| compound | space group | case | theory | remark | result |
|---|---|---|---|---|---|
| NbSn2S6 | P-3m1, #164 | 2 GPa | r2SCAN+rVV10 | - | density of states within about 0.2 eV of the Fermi level 0.254 states/eV per atom |
| Hf3SnO8 | I-42m, #121 | - | HSE06 hybrid DFT | - | calculated smallest direct gap 5.507 eV |
| B3As2Sb | P3m1, #156 | - | DFT (PBEsol) | - | calculated smallest direct gap 1.505 eV |
| Ti2S3Se | P3m1, #156 | - | DFT-LDA | doubtful: it includes the strain energy of another functional's geometry | energy of formation -1.40 eV/atom |
| VWS4 | P-6m2 | - | DFT (PBE) | - | net moment 0.13 μB/atom |
| In2GaPAs2 | P-4m2, #115 | - | PET-MAD-S 1.6+D3(BJ) (machine-learned potential) | - | lowest optical phonon at the zone centre (negative if imaginary) 42.37 cm⁻¹ |
| In3GaP4 | Cm, #8 | - | PET-MAD-S 1.6 (machine-learned potential) | - | volume 24.3 Å³/atom |
| Li2MgCd | P63/mmc | - | PET-MAD-S 1.6 (machine-learned potential) | - | energy of formation -0.10 eV/atom |